TASK on r2SCAN geometries gives β-Ga2O3 (C2/m) with substitutional Ge_Ga at a concentration of 1.6×10²¹ cm⁻³ (4.17% of Ga sites) (uncharged dopants in a regular array, each next to 4 oxygen atoms, r2SCAN lattice as before doping, mirror-only site symmetry, SOC ignored) (remark: the same calculation in HSE06 missed its lab check; another form is close in energy, and other methods may prefer it) a calculated band gap change of the undoped host at the same electron concentration in a jellium background of -0.056 eV, an increase in the absorption threshold energy on adding the same number of electrons to the undoped host in jellium of 1.247 eV, an electron effective mass from the plasma frequency (undoped host in jellium, same n) of 0.490 m_0 and an unscreened plasma energy Ep of the undoped host with an equal conduction-electron density on a uniform positive background of 2.11 eV.

TASK on r2SCAN geometries gives Si (Fd-3m) with Al on 0.463% of the Si sites (2.3×10²⁰ cm⁻³) (periodic array of neutral dopants, at the undoped r2SCAN lattice, no spin-orbit coupling) (remark: the same calculation in HSE06 missed its lab check) a calculated carrier-induced bandgap shift at matched hole density (undoped host, uniform neutralising background) of 0.005 eV, an optical effective mass for the same hole doping modelled by a uniform neutralising background instead of dopants of 0.305 m_0 and a bare plasma energy of the undoped host with the same number of holes in jellium of 1.02 eV.

DFT (r2SCAN) predicts that rhombohedral InGaZnO4 (R3m) with Sn substituting for 11.1% of the In (1.4×10²¹ dopants per cm³) (crystal with separate Ga and Zn layers, neutral dopants in a periodic supercell, undoped r2SCAN lattice parameters, without SOC) (remark: the same calculation in HSE06 missed its lab check) has a calculated band gap change of the undoped host at the same electron concentration in a jellium background of -0.002 eV, an increase in the absorption threshold energy on adding the same number of electrons to the undoped host in jellium of 1.355 eV, an electron effective mass from the plasma frequency (undoped host in jellium, same n) of 0.465 m_0 and an unscreened plasma energy Ep of the undoped host with an equal conduction-electron density on a uniform positive background of 2.01 eV.

LAK on r2SCAN geometries predicts that P-doped 4H-SiC (P6₃mc, 1.56% of Si sites substituted, 7.6×10²⁰ cm⁻³) (r2SCAN cell dimensions of the dopant-free crystal, periodic neutral dopants, k site 4-fold coordinated by C, local point group 3m, spin-orbit effects excluded) (remark: the same calculation in HSE06 missed its lab check; another form is close in energy, and other methods may prefer it) has a calculated band gap change of the undoped host at the same electron concentration in a jellium background of -0.019 eV, an electron effective mass from the plasma frequency (undoped host in jellium, same n) of 0.432 m_0 and an unscreened plasma energy Ep of the undoped host with an equal conduction-electron density on a uniform positive background of 1.55 eV.

LAK on r2SCAN geometries predicts that the F-43m GaAs host with germanium incorporated at 3.7% of the arsenic lattice positions (8.1×10²⁰ cm⁻³) (without spin-orbit coupling, periodic arrangement of neutral dopant atoms, undoped bulk r2SCAN cell dimensions) (remark: the same calculation in HSE06 missed its lab check) has a calculated carrier-induced bandgap shift at matched hole density (undoped host, uniform neutralising background) of 0.000 eV, an absorption-edge blueshift for the pristine host with as many holes and a uniform compensating background of 0.453 eV, an optical effective mass for the same hole doping modelled by a uniform neutralising background instead of dopants of 0.433 m_0 and a bare plasma energy of the undoped host with the same number of holes in jellium of 1.61 eV.

DFT (r2SCAN) gives β-phase Ga2O3 (C2/m) doped on Ga sites to Ta/(Ta + Ga) = 1.67 at.% (6.3×10²⁰ Ta atoms/cm³) (neutral impurity under periodic boundary conditions, site surrounded by 6 O, cell held at the undoped r2SCAN lattice, without spin-orbit coupling) (remark: the same calculation in HSE06 missed its lab check) a calculated band gap change of the undoped host at the same electron concentration in a jellium background of -0.008 eV, an increase in the absorption threshold energy on adding the same number of electrons to the undoped host in jellium of 0.840 eV, an electron effective mass from the plasma frequency (undoped host in jellium, same n) of 0.389 m_0 and an unscreened plasma energy Ep of the undoped host with an equal conduction-electron density on a uniform positive background of 1.50 eV.

LAK on r2SCAN geometries gives SnO2:Ta (P42/mnm, 3.12% of Sn sites, [Ta] = 8.6×10²⁰ cm⁻³) (without spin-orbit coupling, periodic arrangement of neutral dopant atoms, undoped bulk r2SCAN cell dimensions) (remark: the same calculation in HSE06 missed its lab check) a calculated band gap change of the undoped host at the same electron concentration in a jellium background of -0.001 eV, an increase in the absorption threshold energy on adding the same number of electrons to the undoped host in jellium of 1.239 eV, an electron effective mass from the plasma frequency (undoped host in jellium, same n) of 0.381 m_0 and an unscreened plasma energy Ep of the undoped host with an equal conduction-electron density on a uniform positive background of 1.77 eV.

HSE06 on r2SCAN geometries predicts that 4H-SiC (P63mc) doped with phosphorus to 1.0×10²¹ cm⁻³ (2.08% of the silicon sites) (r2SCAN cell dimensions of the dopant-free crystal, periodic neutral dopants, k site 4-fold coordinated by C, local point group 3m, spin-orbit effects excluded) (remark: this method missed its lab check; another form is close in energy, and other methods may prefer it) has a calculated band gap change of the undoped host at the same electron concentration in a jellium background of -0.034 eV, an electron effective mass from the plasma frequency (undoped host in jellium, same n) of 0.416 m_0 and an unscreened plasma energy Ep of the undoped host with an equal conduction-electron density on a uniform positive background of 1.83 eV.

HSE06 on r2SCAN geometries gives Si3Ge (P-4m2) with In on 4.17% of the Si sites (1.5×10²¹ cm⁻³) (ordered alloy, periodic array of neutral dopants, site beside 2 Si and 2 Ge, at the undoped r2SCAN lattice, site symmetry mm2, no spin-orbit coupling) (remark: this method missed its lab check; another form is close in energy, and other methods may prefer it) a calculated carrier-induced bandgap shift at matched hole density (undoped host, uniform neutralising background) of -0.002 eV, an optical effective mass for the same hole doping modelled by a uniform neutralising background instead of dopants of 0.374 m_0 and a bare plasma energy of the undoped host with the same number of holes in jellium of 2.36 eV.

HSE06 on r2SCAN geometries predicts that rhombohedral InGaZnO4 (R3m) with Hf substituting for 25% of the Ga (3.1×10²¹ dopants per cm³) (crystal with separate Ga and Zn layers, neutral dopants in a periodic supercell, undoped r2SCAN lattice parameters, without SOC) (remark: this method missed its lab check) has a calculated band gap change of the undoped host at the same electron concentration in a jellium background of -0.244 eV, an increase in the absorption threshold energy on adding the same number of electrons to the undoped host in jellium of 1.878 eV, an electron effective mass from the plasma frequency (undoped host in jellium, same n) of 0.610 m_0 and an unscreened plasma energy Ep of the undoped host with an equal conduction-electron density on a uniform positive background of 2.63 eV.

DFT (r2SCAN) gives zinc-blende SiC (3C, F-43m) with 6.25% Te substitution on the C sublattice (3.0×10²¹ dopants/cm³) (without spin-orbit coupling, periodic arrangement of neutral dopant atoms, undoped bulk r2SCAN cell dimensions) (remark: the same calculation in HSE06 missed its lab check) a calculated band gap change of the undoped host at the same electron concentration in a jellium background of -0.056 eV, an electron effective mass from the plasma frequency (undoped host in jellium, same n) of 0.461 m_0 and an unscreened plasma energy Ep of the undoped host with an equal conduction-electron density on a uniform positive background of 4.25 eV.

TASK on r2SCAN+rVV10 geometries predicts that 2H-WS2:As (P63/mmc, [As] = 5.7×10²⁰ cm⁻³, 1.56% of S sites) (layered bulk crystal, periodic neutral dopants, pristine r2SCAN+rVV10 cell, no SOC) (remark: the same calculation in HSE06 missed its lab check) has a calculated carrier-induced bandgap shift at matched hole density (undoped host, uniform neutralising background) of 0.004 eV, an optical effective mass for the same hole doping modelled by a uniform neutralising background instead of dopants of 0.740 m_0 and a bare plasma energy of the undoped host with the same number of holes in jellium of 1.03 eV.